DFT results

We ran hybrid DFT (HSE06) on a vacancy–hydrogen defect pair (V_P–H_i) in zinc-blende gallium(III) phosphide (lowest formation energy configuration for each q) (remark: not checked against measurements) and found that its trap level Et − Ev (2+/0) is 0.87 eV, its pressure coefficient of ε(+2/0) − EV is -72 meV/GPa and its ∂(E_CBM − ε(+2/0))/∂P is 52 meV/GPa.
When Rh on Si's site in zinc-blende SiGe in F-43m (an ordered alloy, in its lowest form at each charge) is calculated with DFT (r2SCAN) (remark: the same atoms are lower as another defect; not checked against measurements), the trap level Et − Ev (+/0) is 0.39 eV, the pressure coefficient of ε(+1/0) − EV is -1 meV/GPa and the ∂(E_CBM − ε(+1/0))/∂P is -16 meV/GPa.